Simulation summary

compound & symmetry & functional & result \\
\hline
CsCl-type IrGa & Pm-3m & r2SCAN meta-GGA & density 15.66 g/cm³; energy above competing phases 10 meV/atom; states at Fermi level 0.27 per eV per atom \\
hexagonal NaZnP & P63/mmc & HSE06 hybrid DFT & theoretical band gap 1.86 eV \\
orthorhombic SnBrF & Pmn21 & r²SCAN+rVV10 & formation energy -1.64 eV/atom \\
rhombohedral MgInBr3 & R3m & r²SCAN+rVV10 & formation energy -1.26 eV/atom \\
monoclinic Cs4Ge2BrCl7 & Cm & r²SCAN+rVV10 & density 3.44 g/cm³; energy above competing phases 25 meV/atom; cohesive energy 3.31 eV/atom \\
HfMoSi & P-62m & r²SCAN, from the Fermi surface & mean plasma frequency 2.58 eV \\
tetragonal Rb2PtBr4 & P4/mmm & HSE06 hybrid DFT & theoretical least direct gap 2.89 eV \\
orthorhombic BaNiIn2 & Cmcm & r2SCAN meta-GGA & width of the hyperbolic range of photon energy 0.00 eV; chroma C* 9; lightness L* 78; redness a* -1; yellowness b* 9; least plasma energy over polarisations 2.52 eV \\
Zr3Ru3SiAs2 & P-62m & r2SCAN meta-GGA & volume 16.2 Å³/atom \\
Y3PtCd5 & P-6 & PBEsol, from the Fermi surface & mean plasma frequency 3.26 eV \\
hexagonal LiCa2Zn2P3 & P63/mmc & a calculation of effective masses (r²SCAN on HSE06's structure, without spin-orbit coupling) & mean hole mass 0.48 mₑ; density-of-states mass of the electrons 0.55 mₑ; electron mass in the lightest direction 0.15 mₑ; electron mass in the heaviest direction 7.41 mₑ; electrons' distance to the next band at their edge 0.03 eV; density-of-states mass of the holes 0.77 mₑ \\
tetragonal NaZn2Ge2 & I4/mmm & GGA-PBE & formation energy -0.10 eV/atom \\